Calculated properties

## ordered In0.5Ga0.375Al0.125N (P-4)
PET-MAD-S 1.6 (machine-learned potential) results
heat of formation: -0.47 eV per atom

## Be3ZnO4 (Amm2)
SevenNet-0 (machine-learned potential) results
heat of formation: -2.35 eV per atom